{"compound": "CaPrMg₄", "space_group": "P4/nmm, tetragonal", "method": "DFT (r2SCAN)", "average volume per atom [Å³/atom]": 27.4}
{"compound": "CaTi(BO₃)₂", "space_group": "R3̄, rhombohedral", "method": "DD-r2SCANH", "calculated band gap Eg [eV]": 6.13}